Calculated properties

We ran DFT (r2SCAN) on tetragonal CdGeSe4Zn [I-4, No. 82] and found that its high-frequency dielectric constant is 7.09.
When orthorhombic Mg-Cu compound Mg2Cu [Pnma, No. 62] is calculated with r2SCAN+rVV10, from the optical spectrum, the plasma frequency ωp of the free electrons is 7.08 eV.
We ran RPBE on half-Heusler BiNiY (compare: mixture) and found that its V_RPBE is 23.48 Å³ per atom and its energy of formation E_f at the RPBE level is -0.660 eV per atom.
We ran DFT (r2SCAN) on RaNbVN4 [I4mm] and found that its cell volume per atom is 16.1 Å³ per atom.
When tetragonal Cs2Ag2ZrTe4 (cesium silver zirconium telluride) [P42/mcm, No. 132] is calculated with hybrid DFT (HSE06), the calculated band-gap energy is 2.10 eV.
We ran DFT (PBEsol) on orthorhombic Pd3Pt2ZnSe (palladium platinum zinc selenide) [Pmm2, No. 25] and found that its volumetric mass density is 13.14 g/cm³ and its total density of states (TDOS) at EF is 0.20 per eV per atom.
We ran DFT (r2SCAN) on trigonal LaTh2Sb3 (lanthanum thorium antimonide) [P-3m1, No. 164] and found that its cell volume per atom is 33.2 Å³ per atom.
We ran hybrid DFT (HSE06) on rhombohedral CsO8P2Sb [R-3, No. 148] and found that its calculated band-gap energy is 5.25 eV.
We ran DFT (r2SCAN) on CaGeN2 [Pna21] and found that its magnetic moment per atom is 0.00 Bohr magnetons per atom.
We ran r2SCAN+D4 on monoclinic metaarsenous acid [Pc, No. 7] and found that its magnetic moment per atom is 0.00 Bohr magnetons per atom.
We ran DFT (r2SCAN) on tetragonal Ta-Re-Tc compound Ta3ReTc2 [P4/mmm, No. 123] and found that its bulk resistivity at room temperature is 4.1 uOhm cm.
We ran r2SCAN+rVV10 on monoclinic AsNaSe2 [Pm, No. 6] and found that its formation energy from the elements is -0.62 eV per atom.
We ran r2SCAN+rVV10 on rhombohedral CdSbSe [R-3m, No. 166] and found that its formation energy from the elements is -0.37 eV per atom.
We ran DFT (r2SCAN) on triclinic C4N4Na2Pd [P-1, No. 2] and found that its cell volume per atom is 17.1 Å³ per atom.
We ran DFT (r2SCAN) on BaVO3F [Pnma] and found that its volumetric mass density is 4.96 g/cm³ and its energy relative to competing phases is 34 meV/atom.
When monoclinic tantalum diphosphide [C2/m, No. 12] is calculated with r2SCAN+rVV10, the cell volume per atom is 15.8 Å³ per atom.